Within PBEsol at r2SCAN's lattice, a Hf–H defect pair (Hf_Si–Hᵢ) in α-quartz silicon dioxide (P3₂21, trigonal) (charge +1, C1 symmetry, local vibrational mode: the only one found about its light atoms, mainly a stretch of O-H) (remark: further local modes may be missing; rough, as the stretch pulls hard on its neighbours) is found to have a harmonic wavenumber of 2781 cm-1. A B atom occupying a Sn lattice site (B_Sn) in rutile stannic oxide (P4₂/mnm, tetragonal) (charge state -1, off-site B (interstitial–vacancy-like), free-carrier scattering neglected, defect concentration 1×10²⁰ cm⁻³) was studied in HSE06 (partly with r2SCAN force constants) + T-matrix and Boltzmann transport (remark: the same calculation in r2SCAN missed its lab check on dopants that give free carriers; the defect's scattering is probably a little low), where its mean phonon-defect scattering rate (1.5 THz) equals 4.4 ns⁻¹, its mean phonon-defect scattering rate (2 THz) equals 16 ns⁻¹, its mean phonon-defect scattering rate (3 THz) equals 110 ns⁻¹, its mean phonon-defect scattering rate (4 THz) equals 120 ns⁻¹, its mean phonon-defect scattering rate (6 THz) equals 170 ns⁻¹ and its mean phonon-defect scattering rate (8 THz) equals 120 ns⁻¹. Within r2SCAN+rVV10//rev-vdW-DF2, H scission step BH₂OC(CH₃)(CHC(CH₃)(O))* → BHOC(CH₃)(CHC(CH₃)(O))* + H* on the (111) facet of Ir (remark: not checked against measurements) is found to have a reaction energy (each species adsorbed separately) of 0.02 eV. Rh on Ge's site in diamond-cubic Ge (Fd-3m) (net spin 1 μB at charge 0 and 0 μB at charge -1) was studied in HISS (remark: this method missed its lab check), where its transition level above valence band (0/-1) equals 0.57 eV and its transition level below conduction band (0/-1) equals 0.49 eV. C-for-Se substitution in suspended single-layer SnSe with puckered (phosphorene-like) structure was studied in dielectric-dependent range-separated hybrid r2SCAN (remark: depends on the cell's size; one charge is never the lowest in HSE06 (negative U); an unsure charge correction; such values missed their lab check), where its transition level above valence band (+2/+1) equals 0.36 eV, its transition level below conduction band (+2/+1) equals 1.84 eV and its transition level relative to the vacuum level (+2/+1) equals -4.73 eV. Within LAK on r2SCAN geometries, an In atom (bonded to 6 O; 3.84 Å from the defect) at an O vacancy holding one H (charge -1; as H on metal; the missing O was bonded to 4 In; nearest metals In at 2.2 Å, In at 2.2 Å, In at 2.2 Å, In at 2.3 Å and In at 3.6 Å) in a-InGaZnO (In:Ga:Zn = 10:1:1) (remark: such values missed their lab check, which had only other elements; a learned potential made the glass; it may ionize in a larger cell; metals trap two of the electrons, and in HSE06 such forms are almost never as stable as charge +1) is found to have a quadrupole coupling C_Q of ¹¹⁵In of 154 MHz. Within LAK ΔSCF on r2SCAN geometries, a Ga atom (with a share of the trapped electrons; neighbours O at 1.88, 1.88 and 1.94 Å; nearest metal Ga at 2.46 Å; 1.31 Å from the defect) at an O vacancy holding one H (charge -1; as H on metal; the missing O was bonded to 3 Ga; nearest metals Ga at 1.3 Å, Ga at 1.8 Å, Ga at 2.5 Å, Ga at 3.0 Å and Ga at 3.1 Å) in amorphous Ga₂O₃ (remark: not checked against measurements; a learned potential made the glass; metals trap two of the electrons, and in HSE06 such forms are almost never as stable as charge +1; without the cell's charged background, about 0.2 eV higher per unit of positive charge) is found to have a core-level Ga 2p binding-energy shift (relative to its element's mean in the defect-free film) of -0.11 eV. Within RPBE + Boltzmann transport, C40 tantalum disilicide (P6₂22, hexagonal) (remark: the same calculation in r2SCAN missed its lab check) is found to have a phonon-limited resistivity at 373 K (along a) of 55.8 μΩ cm, a phonon-limited resistivity at 373 K (along c) of 32.3 μΩ cm and a phonon-limited resistivity at 373 K (averaged over directions) of 44.9 μΩ cm. Within ωB97X-D3(BJ), gaseous MoO2(C2H5)I is found to have a dipole moment of 2.95 D. Within rev-vdW-DF2, the elementary step WO₂Cl* + * → WO₂* + Cl* on tetragonal WSi₂(112) with Si termination (remark: this method puts whole depositions too far uphill; the surface itself rearranges) is found to have a reaction energy (each species adsorbed separately) of -0.09 eV. A Si atom occupying a N lattice site (Si_N) in wurtzite aluminum nitride (P6₃mc, hexagonal) (total spin moment of 1 μB in the 0 charge state and 0 μB in the -1 charge state) was studied in DD-r2SCAN (remark: such values missed their lab check), where its vertical emission energy if radiative (electron capture at charge 0) equals 2.44 eV, its vertical photoionization energy (electron release from charge -1) equals 3.89 eV, its vertical emission energy if radiative (hole capture at charge -1) equals 2.76 eV and its vertical photoionization energy (hole release from charge 0) equals 4.21 eV. Within PBE0-D3(BJ)//ωB97X-D3(BJ), the gas-phase dissociative electron attachment e⁻ + Ta(vinyl)F4 → TaF4 + C2H3⁻ (remark: not checked against measurements) is found to have a thermochemical threshold energy at 0 K of 2.80 eV. V_O in a-In-Ga-Zn-O (In:Ga:Zn = 3:1:1) (realization no. 8 of the 168-atom cell) was studied in DFT-r2SCAN (remark: a learned potential made the glass; not checked against measurements), where its long-range migration barrier from the deepest site (charge +2) equals 1.44 eV. gaseous SiI3 (name: triiodosilyl radical) was studied in PBE0-D3(BJ)//ωB97X-D3(BJ), where its adiabatic ionization energy equals 7.29 eV. Within ωB97M(2)//PBE0-D3(BJ), the gas-phase reaction Al(CH3)BrCl → Al(CH3)Br + Cl (remark: not checked against measurements) is found to have a reaction enthalpy at 298 K of 493.7 kJ/mol. Within optB88-vdW//rev-vdW-DF2, SiCl loss from the ring (cyclo[CH(SiCl)CHCHCHCH]* → (Cp)* + SiCl*) on the Si-terminated (011) face of PtSi with axes b < a < c (remark: not checked against measurements) is found to have a reaction energy (each species adsorbed separately) of 0.46 eV. AlCl₃ on an otherwise clean Re(0001) surface (molecular adsorption, coverage 0.95 nm⁻²) was studied in vdW-DF2, where its shortest bond from adsorbate Al to surface Re equals 2.80 Å. Within DFT-HSE06, F interstitial in 5:1:6 (In:Ga:Zn) amorphous In-Ga-Zn oxide (mean over sites, EF = E_CBM, vs. ½F₂) (remark: a learned potential made the glass; not checked against measurements) is found to have a formation energy (charge -1) of -2.93 eV. Mg on In's site next to a vacancy of In in bixbyite In2O3 (Ia-3) (charge -1, spin 1/2, on the In site with 6 O at a mean 2.18 Å and the In site with 6 O at a mean 2.19 Å, about C1 symmetry, nucleus: O with 1 O at 1.31 Å and 2 In at 2.42 to 2.49 Å, 1.31 Å from the atom with the most spin) was studied in DFT-HSE06, where its net p spin on the atom (in its PAW sphere) equals 0.369 electrons. Aniline adsorbed on bare (100) face of copper (cell footprint 1.01 nm²) was studied in optB88-vdW//r2SCAN+rVV10 (remark: not checked against measurements), where its molecular adsorption energy (negative if bound) equals -0.91 eV. Within transition-state theory on optB88-vdW//r2SCAN+rVV10, the reaction C3H9Si* + H2O → C3H10OSi + H* at a full inhibitor layer of methoxytrimethylsilane (bound by SiMe3(OMe) + H* → SiC3H9* + CH4O; 2.5 per nm²) on amorphous HfO₂ surface with an OH density of 6.7 nm⁻² (1.19 nm² supercell, gas pressure 10 Pa) (remark: r2SCAN+rVV10 missed its lab check on layers' densities and losses; one patch of a glass that a learned potential made; with estimated vibrations) is found to have a log10 of the net rate per site in s⁻¹, ignoring competing reactions (150 °C) of -13.9, a log10 of the net rate per site in s⁻¹, ignoring competing reactions (250 °C) of -11.2, a log10 of the net rate per site in s⁻¹, ignoring competing reactions (350 °C) of -9.3 and a log10 of the net rate per site in s⁻¹, ignoring competing reactions (450 °C) of -7.9. An O atom (bonded to 1 Ga and 2 Zn at 1.82 to 1.93 Å) in low-density non-crystalline InGaZnO₄ (mass density 5.53 g/cm³) (sample 6, generated by quenching, no defect introduced) was studied in DFT-r2SCAN (remark: such values missed their lab check; a learned potential made the glass), where its quadrupole coupling C_Q of ¹⁷O equals 4.63 MHz and its field-gradient asymmetry η equals 0.29. Within HSE06 on r2SCAN+rVV10 geometries, antipolar orthorhombic (Pbca) ZrO2 with Ba on 3.12% of the cation sites and compensating vacancies on 1.56% of the O sites (clamped to the polar phase's (001) plane at -3% biaxial strain, in its own lowest orientation, one quasi-random Zr31BaO63 cell) (remark: not checked against measurements) is found to have a calculated band gap (counting any defect levels) of 5.3 eV. Ge diffusion via vacancies in TiSi₂ (titanium disilicide) (Fddd, orthorhombic) (replacing silicon, with a silicon-site vacancy as its partner, axes labelled in order of increasing length a, b, c) was studied in PBEsol on r2SCAN geometries (remark: not checked against measurements; activation energies built on it missed their lab check), where its migration barrier (within the (001) plane) equals 0.67 eV, its upper bound on the migration barrier (in all three dimensions) equals 0.79 eV and its top of the highest hop in which the guest moves (above the lowest guest-vacancy pair) equals 0.51 eV.